First-principles data

HSEsol gives Mn2NdBaO5 (P4/mmm) a maximum spin magnetic moment on a single atom of 4.083 μ_B.